First-principles data

MgCd2Sn2Se5(11-20) slab (space group R3m, no. 160), 8.1 Å film
functional: PBEsol
valence band maximum below the vacuum level: 4.94 eV

Cs2CaCd2S4 (space group C2/m), (010) surface, 4.2 Å film
functional: r2SCAN+D3(BJ)
valence band maximum below the vacuum level: 4.43 eV

ordered Mg0.2Cd0.8S(11-20) slab (space group R3m, no. 160), 8.2 Å film
functional: LDA
valence band maximum below the vacuum level: 6.11 eV

AgCoCl3 (space group Cmc2_1, no. 36), nanosheet, 2 layers
functional: rVV10
remark: not the ground state
valence band maximum below the vacuum level: 6.35 eV

Mg2CdS2Se (space group Cmc21), (010) surface, 10.7 Å film
functional: HSE06
valence band maximum below the vacuum level: 6.78 eV

In5N2P3(010) slab (space group Cm, no. 8), 3.9 Å film
functional: r2SCAN+D4
valence band maximum below the vacuum level: 5.64 eV

σ-nickel diphosphate(010) slab (space group P2_1/c, no. 14), 4.9 Å film
functional: HISS
remark: not the ground state
valence band maximum below the vacuum level: 9.02 eV

Cs2Sb(100) slab (space group Pnma, no. 62), 16.0 Å film
functional: r2SCAN+D3(BJ)-ATM
valence band maximum below the vacuum level: 1.31 eV